DFT results

compound; space group; theory; result
H3 Li1 Rh1; Pm-3m, No. 221; r2SCAN; formation energy -0.37 eV/atom
MgMn2Ti3O8; R-3m; r2SCAN; "largest atomic moment 3.94 μB; magnetisation 0.00 T; lead of parallel spins over the best other order -30 meV per magnetic atom"
Sn1 Te5 Tl2 Y2; R3m, No. 160; r2SCAN; calculated band gap 0.64 eV
ScW2Re2B5; Cmcm; r2SCAN; volume 10.4 Å³/atom